First-principles data

At the RPBE on rescaled rev-vdW-DF2 geometries level, near-surface diffusion of atomic Cl into the Ru(0001) slab (Cl at 1.7 atoms/nm², initial state the most stable surface site, final state the most stable site 2.15–4.3 Å beneath the surface) (remark: not checked against measurements; the saddle leads to a state with a displaced host atom) shows an overall activation barrier E_a (not ZPE-corrected) of 8.95 eV.